BaIn2O4 [Pnma] | r²SCAN+rVV10 | E_form: -2.24 eV atom⁻¹
RhTe4 [P21/c] | DFT (r2SCAN) | E_form: -0.24 eV atom⁻¹